Calculated properties

Within PBEsol, adsorbed atomic H on the (110) surface of W (Im-3m) (unreconstructed, with the step along [1-11], on the vicinal (5 4 -1) surface with terraces 11.6 Å wide, one H per 8.2 Å of step, with H at the step, bonded to 2 W of the step's edge) (remark: not checked against measurements) is found to have an energy relative to its best terrace site of -0.18 eV.